[DFT (r2SCAN)] monoclinic Sr2KSi3ON5 (space group P21/c): formation energy = -1.49 eV/atom
[DFT (r2SCAN)] orthorhombic B3As2P (space group Imm2): formation energy = -0.22 eV/atom